First-principles data

* WMo2S6, sheet: PBEsol IP 5.89 eV